Calculated properties

According to HSEsol+SOC, Al<sub>8</sub>Ir<sub>2</sub>W [Immm, orthorhombic] has a calculated E<sub>gap</sub> of 0.00 eV.